First-principles data

When the gas-phase reaction Co(CO)3(NO) → Co(CO)2(NO) + CO is calculated with a collision-limit estimate on ωB97M(2)//PBE0-D3(BJ) with Lindemann falloff (remark: not checked against measurements; far from the other functionals), the common logarithm of an upper bound to k in s⁻¹ at 300 °C, N2 bath gas at 100 Pa is -5.6.
When the gas-phase reaction AlClF2 → AlClF + F is calculated with a collision-limit estimate on r²SCAN-D4//PBE0-D3(BJ) with Lindemann falloff (remark: not checked against measurements), the common logarithm of an upper bound to k in s⁻¹ at 300 °C, N2 bath gas at 100 Pa is -42.8.
We ran a collision-limit estimate on ωB97M(2)//PBE0-D3(BJ) with Lindemann falloff on the gas-phase reaction MoOI2 → MoI2 + O (remark: not checked against measurements) and found that its common logarithm of an upper bound to k in s⁻¹ at 300 °C, N2 bath gas at 100 Pa is -46.2.
We ran a collision-limit estimate on CCSD(T)//PBE0-D3(BJ) with Lindemann falloff on the gas-phase reaction cyclo[CH2CH2CH2CH2CH2CH2CHCH] → cyclo[CH2CH2CH2CH2CH2CHCHCH] + H (remark: not checked against measurements; the program warned about an electronic state) and found that its common logarithm of an upper bound to k in s⁻¹ at 300 °C, N2 bath gas at 100 Pa is -15.3.
We ran a collision-limit estimate on PBE0-D3(BJ) with Lindemann falloff on the gas-phase reaction cyclo[CH(CH2CH3)CH2CH2CH2CH2] → cyclo[CH(CH2)CH2CH2CH2CH2] + CH3 (remark: not checked against measurements) and found that its common logarithm of an upper bound to k in s⁻¹ at 300 °C, N2 bath gas at 100 Pa is -13.8.
We ran a collision-limit estimate on ωB97M-V//PBE0-D3(BJ) with Lindemann falloff on the gas-phase reaction cyclo[C(CCH)CHCHCHCHCH] → cyclo[C(CCH)CHCHCCHCH] + H (remark: not checked against measurements) and found that its common logarithm of an upper bound to k in s⁻¹ at 300 °C, N2 bath gas at 100 Pa is -26.4.
When the gas-phase reaction Al(iPr-amd)I2 → Al(CH3)I2 + CH3CH(CH3)NCNCH(CH3)CH3 (iPr-amd: N,N'-diisopropylacetamidinate) is calculated with transition-state theory on r²SCAN-D4//PBE0-D3(BJ) with Lindemann falloff (remark: the same calculation in ωB97M-V missed its lab check on main-group rates; the saddle lies below the separated products; a bond opens before this saddle, over an unknown barrier), the common logarithm of an upper bound to k in s⁻¹ at 300 °C, N2 bath gas at 100 Pa is -8.0.
When the gas-phase reaction Mo(C6H6)(CO)3 → Mo(CO)3 + C6H6 is calculated with a collision-limit estimate on r²SCAN-D4//PBE0-D3(BJ) with Lindemann falloff (remark: not checked against measurements), the common logarithm of an upper bound to k in s⁻¹ at 300 °C, N2 bath gas at 100 Pa is -3.5.
We ran a collision-limit estimate on r²SCAN-D4//PBE0-D3(BJ) with Lindemann falloff on the gas-phase reaction cyclo[CH2CH2CH2CH2CHCH] → cyclo[CH2CH2CH2CHCHCH] + H (remark: not checked against measurements) and found that its common logarithm of an upper bound to k in s⁻¹ at 300 °C, N2 bath gas at 100 Pa is -12.3.
When the gas-phase reaction MoO2Br2 → MoO2Br + Br is calculated with a collision-limit estimate on ωB97M-V//PBE0-D3(BJ) with Lindemann falloff (remark: not checked against measurements), the common logarithm of an upper bound to k in s⁻¹ at 300 °C, N2 bath gas at 100 Pa is -14.4.
When the gas-phase reaction Al(CH3)ClF → Al(CH3)F + Cl is calculated with a collision-limit estimate on PBE0-D3(BJ) with Lindemann falloff (remark: not checked against measurements), the common logarithm of an upper bound to k in s⁻¹ at 300 °C, N2 bath gas at 100 Pa is -27.8.
When the gas-phase reaction CH3NH2 → CH2NH2 + H is calculated with a collision-limit estimate on r²SCAN-D4//PBE0-D3(BJ) with Lindemann falloff (remark: not checked against measurements), the common logarithm of an upper bound to k in s⁻¹ at 300 °C, N2 bath gas at 100 Pa is -17.6.